Computed values

| crystal | space group | theory | remark | formation energy [eV per atom] | experiment |
|---|---|---|---|---|---|
| AgSnBi | F-43m | LDA | - | 0.04 | - |
| Ag2CuC3N3Se3 | Cm, monoclinic | r²SCAN | - | 0.28 | - |
| CuPt2Sc | I4/mmm, tetragonal | HSE06 | - | -1.01 | - |
| δ-YH2 | Fm-3m, cubic | GGA-PBEsol | - | -0.79 | formation enthalpy -226 kJ/mol |
| HgCu2GeS3Te | Cm, monoclinic | GGA-PBEsol | - | -0.25 | - |
| post-perovskite MgGeO3 | Cmcm, orthorhombic | r²SCAN | - | -2.26 | MgGeO3 (phase not stated): formation enthalpy -1208.3 kJ/mol, or -2.5046 eV/atom (298 K) |
| GaTaSeCl4 | C2, monoclinic | LDA | - | -1.14 | - |
| PbGe9 | R3m | MACE-MPA-0 (machine-learned potential) | - | 0.08 | - |
| Ge5S2Se6Te2 | P3m1, trigonal | r2SCAN+rVV10 | - | -0.13 | - |
| Co2IrTi | P4/mmm, tetragonal | HSE06 | doubtful: it includes the strain energy of another functional's geometry | -0.14 | - |
| Sn2ZnMgAs4 | I-4, tetragonal | rev-vdW-DF2 | - | -0.23 | - |
| Al3CuLa | I4mm, tetragonal | BLYP | - | -0.54 | - |